DFT results

| formula | space group | system | method | remark | result |
|---|---|---|---|---|---|
| YOF | P21/c | - | DFT (PBEsol) | without LO-TO splitting | highest zone-center phonon 602 cm-1 |
| boron monoselenide (BSe) | No. 166 | -2% biaxial strain in the (0001) plane | DFT-LDA | - | volume 15.3 Å³/atom |
| BaAu2Ga2 | I4/mmm | +2.25% uniaxial strain along [001] | HSE06 hybrid DFT | - | volume 23.7 Å³/atom |
| HfNb2TaC4 | Pmm2 | - | DFT (PBEsol) | - | resistivity at 300 K 25.4 μΩ cm |